First-principles data

Q: What does r2SCAN on r2SCAN+rVV10 geometries give for a C atom (bonded to 3 H and O) of intact adsorbed Hf(MeCp)2Me(OMe) on dehydrated amorphous SiO2 with strained, exposed Si sites and 1.4 free OH/nm² (coverage 0.69 per nm²) (remark: one small patch, and a learned potential made the glass; the surface is metastable, as it has a lower form)?
A: The Bader charge of C (ground state) is 0.39 e, the Bader charge of C (with the core hole, counting its charge) is -0.62 e and the adsorbate's gain of Bader electrons with the core hole (which overstates the charge transfer) is 0.11.

Q: What does r2SCAN on r2SCAN+rVV10 geometries give for a C atom (bonded to 2 H, C and S) of intact adsorbed HexSH on amorphous HfO2 surface at a coverage of 6.7 OH per nm² (coverage 0.84 per nm²) (remark: one small patch, and a learned potential made the glass)?
A: The Bader charge of C (ground state) is -0.05 e, the Bader charge of C (with the core hole, counting its charge) is -1.08 e and the adsorbate's gain of Bader electrons with the core hole (which overstates the charge transfer) is 0.14.

Q: What does r2SCAN on r2SCAN+rVV10 geometries give for a C atom (in C4H10Ga; bonded to 3 H and C; one of 2 alike) of reacted GaEt3 (split into C4H10Ga (on Ru) and C2H5 (on Ru)) on Ru(0001), with a quarter layer of O in hcp hollows (2×2) (coverage 0.99 per nm²) (remark: other products may be lower)?
A: The Bader charge of C (ground state) is -0.03 e, the Bader charge of C (with the core hole, counting its charge) is -1.12 e and the adsorbate's gain of Bader electrons with the core hole (which overstates the charge transfer) is 0.53.

Task: estimate the r2SCAN on r2SCAN+rVV10 geometries result for a C atom (in C8H10O2Ru; bonded to 3 C and Ru; one of 2 alike) of reacted tricarbonyl(2,3-dimethylbutadiene)ruthenium (split into C8H10O2Ru (on Mo) and CO (on Mo)) on clean (110) surface of molybdenum (coverage 0.89 per nm²) (remark: other products may be lower; a charge-transfer final state, so the main line may lie higher).
Answer: Bader charge of C (with the core hole, counting its charge) -1.22 e and adsorbate's gain of Bader electrons with the core hole (which overstates the charge transfer) 0.86

Task: estimate the r2SCAN on r2SCAN+rVV10 geometries result for a C atom (bonded to 3 H and Al; one of 2 alike) of intact adsorbed AlMe2Cl on Si(100)-2×1 surface saturated with H–Si–Si–NH2 dimers, all oriented the same way within a row (coverage 0.85 per nm²).
Answer: Bader charge of C (ground state) -0.70 e, Bader charge of C (with the core hole, counting its charge) -1.37 e, adsorbate's gain of Bader electrons with the core hole (which overstates the charge transfer) 0.08 and range of the initial-state C 1s shifts over the like atoms (highest less lowest) 0.08 eV

Task: estimate the r2SCAN on r2SCAN+rVV10 geometries result for a C atom (bonded to 2 H and 2 C) of intact adsorbed EtCOOH on bare RuAl (110) substrate (coverage 1.00 per nm²).
Answer: Bader charge of C (ground state) 0.04 e, Bader charge of C (with the core hole, counting its charge) -1.06 e and adsorbate's gain of Bader electrons with the core hole (which overstates the charge transfer) 0.52

Q: What does r2SCAN on r2SCAN+rVV10 geometries give for a C atom (bonded to H and 2 C, and to Ta of the surface; C-C 1.49 Å, C-surface Ta 2.32 Å) of intact adsorbed pyridine on bare, distorted (100) surface of cubic TaN (coverage 0.65 per nm²) (remark: the thin slab distorts; the surface is metastable, as it has a lower form)?
A: The Bader charge of C (ground state) is -0.22 e, the Bader charge of C (with the core hole, counting its charge) is -1.13 e and the adsorbate's gain of Bader electrons with the core hole (which overstates the charge transfer) is 0.63.

Q: What does r2SCAN on r2SCAN+rVV10 geometries give for a C atom (in C3H9Si; bonded to 3 H and Si; one of 3 alike) of the adsorbed product of the step N-H* + SiMe3(NMe2) → N-SiMe3* + HNMe2 on TiN(111) with a complete NH monolayer at the would-be N positions (coverage 1.08 per nm²) (remark: an idealized termination; the product may have lower forms; the hole is probably overscreened in this small cell)?
A: The Bader charge of C (with the core hole, counting its charge) is -1.41 e and the adsorbate's gain of Bader electrons with the core hole (which overstates the charge transfer) is 0.39.